Compound  Symmetry  System  Method  Calculated band gap [eV]
Ni2Cu4Al  No. 160  ε_biax = -2.4% in the (0001) plane  HSE06  0.00
BaCu2Se4  No. 88  -  HSE06  0.00